DFT results

zinc-blende CdTe in F$\bar{4}$3m, Cd$_{\mathrm{Te}}$, charge 0, atom: Cd with 4 Cd at 2.83 to 2.90 Å, part of the defect
functional: r2SCAN ΔSCF
remark: such values missed their lab check, which had only other elements
Cd 3d XPS chemical shift relative to the defect-free host: 0.16 eV
initial-state contribution to the Cd 3d core-level shift relative to the perfect crystal: 0.29 eV
core-hole screening component of the cadmium 3d XPS chemical shift vs. the defect-free crystal: -0.13 eV